Calculated properties

1. Mg2Y3Au2AgIn (Cm, No. 8), Cu atom occupying an Au lattice site (Cu(Au)), 1/6 substitution: r2SCAN unit-cell parameter a 7.665 angstrom, b lattice parameter 13.14 angstrom, c-axis length 4.058 angstrom, average distance from the impurity site to the 9 nearest atoms 2.993 angstrom, ΔV_atom/V_atom -0.594 %
2. stannite Cu2ZnSiTe4 (I-42m), V substituting for Zn, 1 in 5: r2SCAN unit-cell parameter a 6.008 angstrom, c-axis length 11.83 angstrom, average distance from the impurity site to the 4 nearest atoms 2.711 angstrom, ΔV_atom/V_atom 0.440 %
3. Sr3Ag2Zn2P4 (P-3m1): r2SCAN unit-cell parameter a 4.291 angstrom, c-axis length 15.37 angstrom
4. perovskite YGaO3 (Pnma), Ba substituting for Y, 1 in 8: r2SCAN unit-cell parameter a 5.542 angstrom, b lattice parameter 7.607 angstrom, c-axis length 5.317 angstrom, average distance from the impurity site to the 8 nearest atoms 2.647 angstrom, ΔV_atom/V_atom 2.116 %
5. Ca2SnO4 (Pbam, No. 55), Be atom occupying a Sn lattice site (Be(Sn)), 1/4 substitution: HSE06 unit-cell parameter a 5.816 angstrom, b lattice parameter 9.418 angstrom, c-axis length 3.302 angstrom, average distance from the impurity site to the 6 nearest atoms 2.136 angstrom, ΔV_atom/V_atom -0.831 %
6. W2MoAl3N6 (P3m1): PBEsol unit-cell parameter a 3.004 angstrom, c-axis length 16.98 angstrom
7. Ni5Al (Cmmm, No. 65): PBEsol unit-cell parameter a 3.523 angstrom, b lattice parameter 10.46 angstrom, c-axis length 3.485 angstrom
8. Zr4SnC2As (P-6m2), Si substituting for As, 1 in 4: r2SCAN unit-cell parameter a 3.415 angstrom, c-axis length 13.69 angstrom, average distance from the impurity site to the 6 nearest atoms 2.772 angstrom, ΔV_atom/V_atom -0.216 %